r2SCAN+rVV10 predicts that bis(ethylcyclopentadienyl)ruthenium adsorbed on clean (111) facet of Cu (0.88 nm² supercell) has a minimum H(molecule)–Cu(surface) distance of 2.29 Å and a net Bader charge on the adsorbed molecule of -0.06 e.